Computed values

Formula & Space group & Case & Method & Remark & Result \\
\hline
interstitial O atom in the vicinity of the a-ZrO$_2$/a-Al$_2$O$_3$ interface & - & interface 1, 1.5 Å inside the a-Al$_2$O$_3$, the +2 charge state binding to 1 Al and 3 Zr, the -2 state to 3 Al and 1 Zr & hybrid DFT (HSE06) & one site in one model; the defect moves or rebonds away from this site; not converged with the cell's size; its depth differs with its charge; this method missed its lab check & Hubbard U of the defect level, U_eff, with q = 0 as the middle charge state 1.85 eV \\
gaseous ZnMe(vinyl) & - & name: methyl(vinyl)zinc & binary-encounter-Bethe (BEB) theory on Hartree-Fock orbitals with an ωB97M-V threshold & this method missed its lab check & maximum total electron ionization cross section σ$_{max}$ 10.8 Å² \\
TiF3 adsorbed on Si/Ti-terminated C54-TiSi2(131) (axes a < b < c) & - & - & RPBE//rev-vdW-DF2 & the same calculation in rev-vdW-DF2 missed its lab check on binding energies & ΔG$_{ads}$ (harmonic approximation, 200 °C, 10 Pa) -1.66 eV; ΔG$_{ads}$ (harmonic approximation, 300 °C, 10 Pa) -1.39 eV; ΔG$_{ads}$ (harmonic approximation, 400 °C, 10 Pa) -1.11 eV \\
amorphous In-Ga-Zn oxide (In:Ga:Zn = 10:1:1) & - & O atom (bonded to 4 In; 2.50 Å from the defect) at interstitial H (charge -1; as H on metal; nearest metals Zn at 1.8 Å, In at 1.9 Å, In at 2.9 Å, In at 3.3 Å and In at 3.4 Å) & DFT (r2SCAN) & such values missed their lab check; a learned potential made the glass; the structure isn't a minimum in HSE06; usually not the lowest form at this charge; the sign means little, as η is near 1 & ¹⁷O quadrupole coupling constant (C_Q) 2.09 MHz; EFG tensor asymmetry 0.95 \\
GaN (gallium mononitride) & - & substitutional manganese on the gallium site adjacent to lithium at an interstitial site (Mn$_{Ga}$–Li$_{i}$), charge +1, spin 2, about C1 symmetry, nucleus: Ga with 4 N at 1.88 to 2.00 Å and 1 Li at 2.33 Å, 3.39 Å from the atom with the most spin & hybrid DFT (HSE06) & - & e²qQ/h for ⁶⁹Ga -25.2 MHz; asymmetry parameter of the electric-field-gradient (EFG) tensor 0.50; local spin population from Voronoi analysis 0.013 electrons; net s-electron spin within the atom's projector augmented-wave sphere 0.005 electrons; N$_p$↑ − N$_p$↓ in the atom's PAW sphere 0.009 electrons; d-orbital spin population in the atom's PAW sphere 0.002 electrons \\
H-covered 4H-SiC(11$\bar{2}$0) (bare starting surface, 3.7 H nm⁻²) & - & periodic surface cell, 1.07 nm² in area & r2SCAN+rVV10 & - & number of broken back bonds per cell 0 \\
ordered Hf$_{0.5}$Zr$_{0.5}$O$_2$ & Pc & substitutional nitrogen on the oxygen site adjacent to substitutional strontium on the hafnium site (N$_{O}$–Sr$_{Hf}$), polar orthorhombic phase, Hf and Zr in alternate (001) planes, charge 0, spin 1/2, on the O site with 2 Hf and 1 Zr at a mean 2.11 Å, about C1 symmetry, nucleus: Zr with 6 O at 1.99 to 2.26 Å and 1 N at 2.19 Å, 2.19 Å from the atom with the most spin & PBEsol on HSE06 geometries & - & C$_Q$(⁹¹Zr) -34.3 MHz; local spin population from Voronoi analysis -0.008 electrons \\
NiSi (nickel monosilicide) & Pnma & randomly placed Co atoms on Ni sites, Ni-site fraction 24%, overall site fraction 12.0/100 & DFT (PBEsol) & - & smallest nearest-neighbour separation between cobalt atoms 2.66 angstrom; smallest separation between any cobalt atom and its nearest nickel neighbour 2.63 angstrom; smallest separation between any cobalt atom and its nearest silicon neighbour 2.22 angstrom; smallest nearest-neighbour separation between nickel atoms 2.62 angstrom; smallest separation between any nickel atom and its nearest silicon neighbour 2.24 angstrom; smallest nearest-neighbour separation between silicon atoms 2.53 angstrom \\